G0W0@ωB97X-D3(BJ)//ωB97X-D3(BJ) predicts that gaseous Mo(O)Me (name: methyloxomolybdenum) (remark: not checked against measurements) has a binding energy of occupied level 1 counted down from the HOMO, degenerate levels counted once of 7.8 eV, a binding energy of occupied level 2 counted down from the HOMO, degenerate levels counted once of 9.0 eV, a binding energy of occupied level 3 counted down from the HOMO, degenerate levels counted once of 9.4 eV, a binding energy of occupied level 4 counted down from the HOMO, degenerate levels counted once of 10.2 eV, a binding energy of occupied level 5 counted down from the HOMO, degenerate levels counted once of 10.7 eV and a binding energy of occupied level 6 counted down from the HOMO, degenerate levels counted once of 12.7 eV.
r²SCAN gives an In atom (neighbours O at 1.98, 2.03, 2.09 and 2.12 Å; nearest metal In at 3.22 Å; 5.45 Å from the defect) at an O vacancy (charge +1; the missing O was bonded to 2 In and 1 Zn; nearest metals In at 2.1 Å, Zn at 2.4 Å, Zn at 2.8 Å, Zn at 3.7 Å and Ga at 4.0 Å) in amorphous InGaZnO4 of low density (4.75 g/cm³) (remark: a learned potential made the glass; this form is never the stable one in HSE06) a s-orbital spin population in the atom's PAW sphere of 0.001 electrons, a p component of the local spin magnetization in the PAW sphere of 0.001 electrons and a d component of the site-projected spin magnetisation (PAW sphere) of 0.001 electrons.
dielectric-dependent r²SCAN hybrid on r²SCAN geometries gives substitutional P on the C site at the C-core 30° Shockley partial in the basal plane of CSi (P63mc, hexagonal) (4H polytype, Burgers vector 1/3⟨1-100⟩, line along ⟨11-20⟩, glide plane (0001), core structure: glide set, with its core atoms paired along the line, one defect per 12.3 Å of line) (remark: the same calculation in r2SCAN missed its lab check in Si) an Eb to the dislocation (q = +1, Eb > 0 attractive) of 1.32 eV.
r²SCAN-D4//ωB97X-D3(BJ) predicts that the gas-phase dissociative ionization e⁻ + Nb(tBu)F4 → Nb(tBu)F3 + F⁺ + 2 e⁻ (remark: not checked against measurements) has a thermochemical threshold at 0 K of 23.06 eV.
G0W0@ωB97X-D3(BJ)//ωB97X-D3(BJ) gives gaseous Zr(OMe)4(NCMe) (name: (acetonitrile)tetramethoxozirconium) (remark: not checked against measurements) a binding energy of occupied level 13 counted down from the HOMO, degenerate levels counted once of 16.9 eV, a binding energy of occupied level 14 counted down from the HOMO, degenerate levels counted once of 18.2 eV, a binding energy of occupied level 15 counted down from the HOMO, degenerate levels counted once of 21.1 eV, a binding energy of occupied level 16 counted down from the HOMO, degenerate levels counted once of 25.8 eV, a binding energy of occupied level 17 counted down from the HOMO, degenerate levels counted once of 29.1 eV and a binding energy of occupied level 18 counted down from the HOMO, degenerate levels counted once of 29.6 eV.
HISS predicts that Ca replacing In (Ca_{In}) in bixbyite In2O3 (In site type: 6 × O at mean 2.18 Å, spin polarization 1 μB at q = 0 and 0 μB at q = -1) (remark: the same atoms are lower as another defect; this method missed its lab check) has a (0/-) charge transition level above the VBM of 1.10 eV and a (0/-) charge transition level below the CBM of 2.45 eV.
r²SCAN+rVV10 on rescaled PBEsol geometries predicts that the (2-1-10) facet of Co (P63/mmc, hexagonal) (non-reconstructed, misoriented from (10-10), terraces capped by a narrowly spaced plane pair, second most energetically favorable edge termination at the PBEsol level, its lowest-coordination site being Co with 5 nearest neighbors) (remark: not checked against measurements) has an E_vac − EF of 4.2 eV. Experiment gives Co (phase not stated) a work function of 5 eV (typical literature value).
r²SCAN ΔSCF on r²SCAN+rVV10 geometries predicts that a surface Cu atom (bonded to 9 Cu, and to F of the adsorbate; level with the adsorbate-free surface's top heavy atom; one of 5 alike) beside intact adsorbed SnF4 on clean Cu(111) surface (θ = 1.14 nm⁻²) (remark: its lab check passed, but had no case like this; partly dissociated, with a bond stretched by over 18%) has an EB(Cu 2p3/2) (EF = 0, calibrated to one experimental line) of 932.40 eV, a Cu 2p3/2 chemical shift referenced to the substrate's own Cu 2p3/2 line of -0.40 eV, an initial-state Cu 2p3/2 chemical shift referenced to the substrate signal of -0.55 eV and a final-state contribution to the Cu 2p3/2 core-level shift relative to the substrate peak of 0.15 eV.
PBEsol ΔSCF on HSE06 geometries gives a Ga atom (bonded to 1 F at 1.83 Å and 3 N at 1.92 to 1.93 Å; bonded to the added F; 1.1 Å into the Al0.25Ga0.75N from the interface at the Ga face (0001) of Al0.25Ga0.75N) at a Ga dangling bond (backed by three N) with added F (charge 0; 0.2 Å into the Al0.25Ga0.75N from the interface at the Ga face (0001) of Al0.25Ga0.75N) in a stack of Al2O3 on Al0.25Ga0.75N(0001) (remark: atoms' shifts narrowly missed their lab check; one small model of the interface; the glass has partly ordered) an EB(Ga 2p) − ⟨EB⟩(Ga 2p inside defect-free Al0.25Ga0.75N) of 0.46 eV, an initial-state component of the Ga 2p binding-energy shift, referenced to the average peak position inside the pristine Al0.25Ga0.75N of 0.15 eV and a final-state contribution to the Ga 2p binding-energy shift relative to the mean line inside defect-free Al0.25Ga0.75N of 0.31 eV.
r²SCAN+rVV10 predicts that NiAl (110) surface, bare before adsorption, with 8.7 × 10¹⁴ N atoms/cm² adsorbed (0.92 nm² supercell) (remark: a rebuilt layer, which a real surface needn't reach; this method missed its lab check on level shifts) has a work function of 4.01 eV and a work function change relative to the unmodified surface of -0.86 eV.
rev-vdW-DF2 predicts that CH3CH2C* on Al/Cu-terminated η2-CuAl(001), Miller indices in the b < c < a setting (remark: this method missed its lab check) has an E_f (vs. CH4(g), H2(g)) of 2.66 eV.
r²SCAN on HSE06 geometries gives the complex formed by Nb replacing Hf and an O self-interstitial (Nb_{Hf}–O_{i}) in monoclinic HfO2 (P21/c, monoclinic) (charge 0, spin 1/2, about C1 symmetry, nucleus: O with 2 O at 2.03 to 2.28 Å and 3 Hf at 2.11 to 2.35 Å, part of the defect and with the most spin) (remark: this charge is never the stable one; in a test radical the isotropic part was over 25% off the all-electron value) an a_iso(¹⁷O) of -88.5 MHz and a ¹⁷O anisotropic HFCC A_aniso (A∥ = A_iso + 2A_aniso) of -92.7 MHz.
LAK on r²SCAN geometries gives an O atom (bonded to 1 Ga and 3 Zn; 3.95 Å from the defect) at interstitial H (charge -1; as H on metal; nearest metals Zn at 1.6 Å, Zn at 1.7 Å, Zn at 2.7 Å, Zn at 2.9 Å and Zn at 3.0 Å) in a-GaZnO (Ga:Zn = 1:5) (remark: such values missed their lab check; a learned potential made the glass; usually not the lowest form at this charge; includes a lasting rearrangement of the glass) a ¹⁷O quadrupolar coupling constant C_Q of -3.12 MHz.
r²SCAN+rVV10 gives the reaction N-H* + Ti(C5Me5)(OMe)3 → N-Ti(C5Me5)(OMe)2* + MeOH (first ligand exchange) on β-Si3N4(0001) with 6.0 NH2 and 6.0 NH per nm² (1.50 nm² cell) a calculated thin-slab band gap including surface states after the reaction and removal of any gaseous product of 2.53 eV.
CCSD(T)//ωB97X-D3(BJ) predicts that the reaction SnCl3(OSiH3)(g) → SnCl3(g) + SiH3O(g) (remark: not checked against measurements) has a bond dissociation energy at 0 K of 3.98 eV.
r²SCAN gives a Ga atom (bonded to 4 O; 3.91 Å from the defect) at interstitial H (charge +1; as a hydroxyl; nearest metals Ga at 2.5 Å, Ga at 2.6 Å, Ga at 2.6 Å, Ga at 3.1 Å and Ga at 3.2 Å) in amorphous In-Ga-Zn-O (In:Ga:Zn = 1:4:1) (remark: such values missed their lab check; a learned potential made the glass; the sign means little, as η is near 1) a ⁷¹Ga quadrupolar coupling constant C_Q of 16.7 MHz and an asymmetry ηQ of the quadrupole coupling tensor of 0.92.
ωB97X-D3(BJ) predicts that gaseous AlCl2(hmds) (name: (bis(trimethylsilyl)amido)dichloroaluminium) has an Al Hirshfeld charge of 0.51 e, a Hirshfeld charge q(Cl) per atom of -0.21 e and a Hirshfeld charge on the hexamethyldisilazide ligand of -0.09 e.
GGA-PBEsol gives the band of the symmetric N-C stretch of CH3 bonded to N (mixed with the rock of CH3 bonded to N; one mode per cell) at the reacting site after the step Si-H* + Mo(NtBu)2(NMe2)2 → Si-Mo(NtBu)2(NMe2)* + HNMe2 on Si(100)-(2×1), with one H on each dimer atom (1.2 nm² cell) (remark: not checked against measurements; the product may have lower forms) a surface-normal component of the infrared intensity per cell of 2.8 km/mol.
r²SCAN on r²SCAN+rVV10 geometries gives a surface O atom (bonded to Ti, and to Ta of the adsorbate; accepting an H bond from O; 0.3 Å above the adsorbate-free surface's top heavy atom) beside reacted Ta(NMe2)5 (turned into C10H31N5Ta (with H from the slab, on O)) on hydroxylated anatase TiO2(001), with 4.7 terminal OH per nm² (coverage 0.78 per nm²) (remark: the real surface's full reconstruction is left out; other products may be lower) a ground-state partial charge on O from Bader analysis of -1.16 e and an atoms-in-molecules (AIM) charge on O with the core vacancy present and its charge counted of -0.74 e.
r²SCAN on r²SCAN+rVV10 geometries gives a free-standing (111) slab of nonpolar orthorhombic (Pbcn) ZrO2 with 5 cation layers (indices for (a, b, c) = (5.0, 5.6, 5.2) Å, 4 H2O(ads) per 48 Å² on each side) (remark: the same calculation in r2SCAN+rVV10 missed its lab check; the Pbcn crystal isn't quite a minimum; the bare film is only metastable) an E_ads per H2O on the clean slab (negative if exothermic) of -1.246 eV.
HSE predicts that Na on Al's site in alpha-Al2O3 (R-3c) (net spin 2 μB at charge +2 and 3 μB at charge +1, in a metastable form at charge +1) (remark: the spin is unsure; a lower electronic state was found; such energies were too low in their lab check) has an Eem for electron capture at q = +2 (vertical, if radiative) of 2.78 eV and a vertical absorption energy for exciting a valence band electron to the defect at charge +2 of 5.34 eV.
rev-vdW-DF2 gives Si2H6 adsorbed on (111)-oriented, Ni/Si-terminated NiSi after prior adsorption of 8.6 CO per nm² (supercell area of 1.16 nm²) (remark: this method missed its lab check on clean surfaces; the surface itself rearranges) an adsorption energy ΔE_ads (exothermic negative) of -0.34 eV.
r²SCAN predicts that an O atom (bonded to 2 In and 1 Ga at 1.87 to 2.03 Å) in amorphous In-Ga-Zn oxide (In:Ga:Zn = 3:1:1) (defect-free, quenched sample 7) (remark: such values missed their lab check; a learned potential made the glass) has a ¹⁷O quadrupolar coupling constant C_Q of 5.36 MHz and an asymmetry ηQ of the quadrupole coupling tensor of 0.10.
HISS gives an O dangling bond (backed by three Hf) with Cl in place of the O near the interface of amorphous HfO2 on monolayer MoS2 (1.5 Å deep in a-HfO2, measured from interface 2) (remark: one site in one model; not checked against measurements) a passivation reaction energy (negative if exothermic) exchanging atoms with Cl2 molecules and O2 molecules (Fermi level at mid-gap of monolayer MoS2) of -0.26 eV.
binary-encounter-Bethe (BEB) theory on G0W0 levels//ωB97X-D3(BJ) predicts that gaseous GeH2Br2 (name: dibromogermane) (remark: not checked against measurements) has an electron-impact TICS at 12 eV of 0.537 Å², an electron-impact TICS at 15 eV of 2.63 Å², an electron-impact TICS at 20 eV of 5.99 Å², an electron-impact TICS at 30 eV of 10.1 Å², an electron-impact TICS at 50 eV of 12.6 Å² and an electron-impact TICS at 70 eV of 12.6 Å².
r²SCAN on HSE06 geometries gives the complex formed by Al replacing Ga and Be replacing Ga (Al_{Ga}–Be_{Ga}) in monoclinic Ga2O3 (charge 0, spin 1/2, on the Ga site with 4 O at a mean 1.84 Å and the Ga site with 6 O at a mean 2.00 Å, about C1 symmetry, nucleus: Ga with 6 O at 1.92 to 2.08 Å, 2.08 Å from the atom with the most spin, the lower in isotropic coupling's size of 2 such) (remark: the isotropic part lacks core polarization; in a test radical the isotropic part was over 25% off the all-electron value) a gallium-69 contact hyperfine constant of -52.9 MHz and an axial hyperfine coupling constant b of ⁶⁹Ga (with A∥ = a + 2b) of -1.19 MHz.
r²SCAN predicts that N diffusion along the coincidence interface of Mo(110) with N-terminated TiN(111) (matched at 14:13 surface cells, rotated by 0.8°, TiN strained by 0.2% and -2.7%) (remark: this method missed its lab check; an idealized interface) has a substitutional N energy relative to the most stable N site there of 0.96 eV and a relative energy of interstitial N, referenced to the most stable N state there of 0.00 eV.
DFT-LDA gives Sn-substituted Pca2₁ Hf0.5Zr0.5O2, 6.25% of cation sites (on a (111) polar-phase template at 0% epitaxial strain, in its own energetically favored orientation, one Hf15Zr15Sn2O64 quasirandom configuration) (remark: not checked against measurements) an energy above the polar Pca2_1 film of 0.0 meV per formula unit.
HSE06 on r²SCAN geometries predicts that an O atom (bonded to 4 In; 2.44 Å from the defect) at an O vacancy holding two H (charge 0; as two H on metals; the missing O was bonded to 3 In; nearest metals In at 2.0 Å, In at 2.3 Å, In at 2.5 Å, Zn at 2.9 Å and In at 3.4 Å) in a-InZnO (In:Zn = 5:1) (remark: such values missed their lab check; a learned potential made the glass) has a ¹⁷O quadrupolar coupling constant C_Q of -2.01 MHz.
ωB97M-V/SMD//B3LYP-D4 gives the TS1 structure on the aqueous-phase pathway for Hf–O scission of Hf(OH)3-OHf(OH)3 (a molecular model of HfO2) by the HF2⁻ anion (6 further explicit waters, etchant at 1 mol/L, a path on which the metal first binds the new group; at this point: Hf-F forms) a Wiberg bond order (WBO) of the hafnium–oxygen bond to the leaving group of 0.50, an intrinsic atomic orbital (IAO) charge on the Hf center of 1.73 e, a charge of the departing O atom in the intrinsic atomic orbital basis of -0.81 e and a Wiberg bond order of the Hf–F bond being formed of 0.11.
G0W0@ωB97X-D3(BJ)//ωB97X-D3(BJ) predicts that gaseous Te(SMe)2 (name: bis(methanethiolato)tellurium) has a binding energy of occupied level 1 counted down from the HOMO, degenerate levels counted once of 8.2 eV.
r²SCAN with half a core hole gives an O atom (neighbours Zn at 1.90 Å (which has 4 O), Ga at 2.06 Å (5 O), In at 2.15 Å (6 O), In at 2.33 Å (6 O)) in amorphous In-Ga-Zn-O (In:Ga:Zn = 2:3:1) (defect-free, quenched sample 6, rearranged to a lower-energy structure, broadened by 1 eV, energy axis aligned to the experimental ZnO peak) (remark: such values missed their lab check; a learned potential made the glass) an O K-edge onset energy (σ = 0.25 Mb) of 532.00 eV, a normalized first moment of the O K-edge XAS spectrum over 528–548 eV of 538.21 eV, an energy of the 1st of 3 peaks in the oxygen K-edge X-ray absorption spectrum of 534.0 eV, an O K-edge absorption peak energy (2nd of 3 peaks) of 538.4 eV and an oxygen K-edge NEXAFS peak position (3rd peak out of 3) of 542.8 eV.